DFT results

* Ti2Ru3Al in No. 123, biaxially strained by +1.2% in the (001) plane: AM05 (remark: doubtful) density of states within about 0.2 eV of the Fermi level 0.458 states/eV per atom
* CdSiN2 in I-42d: RPA@r2SCAN energy of formation -0.66 eV per atom